Calculated properties

amorphous 4:1:1 indium-gallium-zinc oxide, O atom (neighbours Zn at 2.00 Å (which has 4 O), In at 2.11 Å (5 O), In at 2.36 Å (5 O), In at 2.41 Å (5 O)), pristine, quenched model 3, 1 eV broadening, energies calibrated against the measured ZnO peak / r2SCAN with half a core hole (remark: not checked against measurements; a learned potential made the glass) / O K-edge XAS peak cross-section (1st of 2 peaks): 1.35 Mb / O K-edge absorption cross section at the 2nd of 2 peaks: 0.92 Mb
H/4H-SiC(0001) at a coverage of one H on every surface Si site, etch step (*C)3SiH + H2O(g) + H2O(g) → (*C)3Si(OH) + H2(g) + H2O(g) (H2O replacing H, with a second H2O as the proton's relay), 0.98 nm² surface cell / HSE06-D3(BJ)//r2SCAN+rVV10 (remark: r2SCAN+rVV10 missed its lab check on barriers; on the hexagonally stacked one of this polytype's two terraces) / forward barrier from the adsorbed state: 1.34 eV / E(TS) − E(separated reactants): 0.86 eV / reverse barrier height measured from the adsorbed product state: 2.00 eV